Simulation summary

Formula; Symmetry; lab value; Functional; Remark; Result
Bi2AsS2; C2/m, No. 12; -; Boltzmann equation in r2SCAN+rVV10; -; "wave-like tunneling fraction of the lattice thermal conductivity at 300 K from the Boltzmann transport equation with r2SCAN 5.60 %; max/min LTC anisotropy at 300 K (DFT-r2SCAN + BTE) 2.96; lattice contribution to the thermal conductivity along the least conducting axis at 300 K, calculated by solving the BTE with the r²SCAN functional 1.18 W/m-K; average phonon broadening relative to mode frequency at 300 K from the BTE with the r2SCAN functional 3.15 %; isotropically averaged lattice contribution to the thermal conductivity at 300 K (vdW-corrected r2SCAN) 2.01 W/m-K"
Ba3Sc2WO9; P-3m1; -; Boltzmann equation in r2SCAN; -; "wave-like tunneling fraction of the lattice thermal conductivity at 300 K from the Boltzmann transport equation with r2SCAN 10.78 %; max/min LTC anisotropy at 300 K (DFT-r2SCAN + BTE) 1.03; lattice contribution to the thermal conductivity along the least conducting axis at 300 K, calculated by solving the BTE with the r²SCAN functional 5.12 W/m-K; average phonon broadening relative to mode frequency at 300 K from the BTE with the r2SCAN functional 2.01 %; lattice thermal conductivity (κxx + κyy + κzz)/3 at 300 K in r2SCAN 5.17 W/m-K"
CaLi2SiO4; I-42m, No. 121; -; Boltzmann equation in r2SCAN; -; "wave-like tunneling fraction of the lattice thermal conductivity at 300 K from the Boltzmann transport equation with r2SCAN 4.60 %; max/min LTC anisotropy at 300 K (DFT-r2SCAN + BTE) 1.54; lattice contribution to the thermal conductivity along the least conducting axis at 300 K, calculated by solving the BTE with the r²SCAN functional 5.83 W/m-K; average phonon broadening relative to mode frequency at 300 K from the BTE with the r2SCAN functional 1.70 %; lattice thermal conductivity (κxx + κyy + κzz)/3 at 300 K in r2SCAN 7.93 W/m-K"
Al3YN4; Cm, No. 8; -; Boltzmann equation in r2SCAN; -; "wave-like tunneling fraction of the lattice thermal conductivity at 300 K from the Boltzmann transport equation with r2SCAN 0.00 %; max/min LTC anisotropy at 300 K (DFT-r2SCAN + BTE) 2.26; minimum over directions of the r2SCAN lattice thermal conductivity (LTC) at 300 K 19.1 W/m-K; average phonon broadening relative to mode frequency at 300 K from the BTE with the r2SCAN functional 0.60 %; directionally averaged lattice thermal conductivity κL at 300 K from the r2SCAN phonon BTE 28.43 W/m-K"
Sr2ZnS3; Pnma; -; Boltzmann equation in r2SCAN; -; "wave-like tunneling fraction of the lattice thermal conductivity at 300 K from the Boltzmann transport equation with r2SCAN 9.00 %; max/min LTC anisotropy at 300 K (DFT-r2SCAN + BTE) 2.06; lattice contribution to the thermal conductivity along the least conducting axis at 300 K, calculated by solving the BTE with the r²SCAN functional 1.46 W/m-K; average phonon broadening relative to mode frequency at 300 K from the BTE with the r2SCAN functional 2.00 %; lattice thermal conductivity (κxx + κyy + κzz)/3 at 300 K in r2SCAN 2 W/m-K"
Mo5SrO8; P2_1/c, No. 14; -; Boltzmann equation in r2SCAN; -; "wave-like tunneling fraction of the lattice thermal conductivity at 300 K from the Boltzmann transport equation with r2SCAN 3.75 %; max/min LTC anisotropy at 300 K (DFT-r2SCAN + BTE) 1.55; lattice contribution to the thermal conductivity along the least conducting axis at 300 K, calculated by solving the BTE with the r²SCAN functional 7.27 W/m-K; average phonon broadening relative to mode frequency at 300 K from the BTE with the r2SCAN functional 0.75 %"
Cd3Ti2O7; Cmc21; -; Boltzmann equation in r2SCAN; -; "wave-like tunneling fraction of the lattice thermal conductivity at 300 K from the Boltzmann transport equation with r2SCAN 29.60 %; κph anisotropy (most conductive over least conductive direction) at T = 300 K in r2SCAN 1.06; minimum over directions of the r2SCAN lattice thermal conductivity (LTC) at 300 K 2.49 W/m-K; mean relative phonon linewidth at 300 K (r2SCAN) 4.4 %; directionally averaged lattice thermal conductivity κL at 300 K from the r2SCAN phonon BTE 2.56 W/m-K"
Bi3SbTe6; R-3m, No. 166; Bi1.5Sb0.5Te3 (alloy, R-3m): thermal conductivity = 0.79 W/(m K) (single crystal, in the basal plane, 298 K, lattice part, p-type); Boltzmann equation in r2SCAN+rVV10; relaxed again to a volume 9% larger than its try's; "wave-like tunneling fraction of the lattice thermal conductivity at 300 K from the Boltzmann transport equation with r2SCAN 15.28 %; max/min LTC anisotropy at 300 K (DFT-r2SCAN + BTE) 2.67; κ_lat along the lowest-conductivity axis (T = 300 K, r2SCAN+rVV10) 0.588 W/m-K; mode-averaged phonon linewidth normalized by frequency at 300 K in r2SCAN with van der Waals corrections 2.6 %; directionally averaged lattice thermal conductivity κL at 300 K from the r2SCAN phonon BTE 1.24 W/m-K"
MgSeO3; R-3, No. 148; -; Boltzmann equation in r2SCAN; -; "wave-like tunneling fraction of the lattice thermal conductivity at 300 K from the Boltzmann transport equation with r2SCAN 19.28 %; max/min LTC anisotropy at 300 K (DFT-r2SCAN + BTE) 1.29; lattice contribution to the thermal conductivity along the least conducting axis at 300 K, calculated by solving the BTE with the r²SCAN functional 2.46 W/m-K; average phonon broadening relative to mode frequency at 300 K from the BTE with the r2SCAN functional 3.02 %; lattice thermal conductivity (κxx + κyy + κzz)/3 at 300 K in r2SCAN 2.7 W/m-K"
BeZn3S4; R3m, No. 160; -; Boltzmann equation in r2SCAN; -; "wave-like tunneling fraction of the lattice thermal conductivity at 300 K from the Boltzmann transport equation with r2SCAN 1.81 %; max/min LTC anisotropy at 300 K (DFT-r2SCAN + BTE) 1.14; lattice contribution to the thermal conductivity along the least conducting axis at 300 K, calculated by solving the BTE with the r²SCAN functional 16.86 W/m-K; average phonon broadening relative to mode frequency at 300 K from the BTE with the r2SCAN functional 1.16 %; lattice thermal conductivity (κxx + κyy + κzz)/3 at 300 K in r2SCAN 18.48 W/m-K"
MgSnP2; I-42d; -; Boltzmann equation in r2SCAN+rVV10; -; "wave-like tunneling fraction of the lattice thermal conductivity at 300 K from the Boltzmann transport equation with r2SCAN 0.71 %; κ_lat anisotropy (most conductive over least conductive direction) at T = 300 K in r2SCAN with a dispersion correction 1.13; κ_lat along the lowest-conductivity axis (T = 300 K, r2SCAN+rVV10) 17.92 W/m-K; mode-averaged phonon linewidth normalized by frequency at 300 K in r2SCAN with van der Waals corrections 0.8 %; directionally averaged lattice thermal conductivity κL at 300 K from the r2SCAN phonon BTE 18.70 W/m-K"
Pt2TlSe3; P-3m1, No. 164; -; Boltzmann equation in r2SCAN; -; "wave-like tunneling fraction of the lattice thermal conductivity at 300 K from the Boltzmann transport equation with r2SCAN 4.44 %; max/min LTC anisotropy at 300 K (DFT-r2SCAN + BTE) 9.54; lattice contribution to the thermal conductivity along the least conducting axis at 300 K, calculated by solving the BTE with the r²SCAN functional 0.41 W/m-K; mean relative phonon linewidth at 300 K (r2SCAN) 1.3 %; lattice thermal conductivity (κxx + κyy + κzz)/3 at 300 K in r2SCAN 2.76 W/m-K"